{"formula": "PtNb2S4Se2", "sg": "C2/m", "case": "neutral Nb vacancy, 27-atom cell", "xc": "mTASK", "electronic DOS in a window of about ±0.4 eV centered on the Fermi energy [states/eV per atom]": 0.181}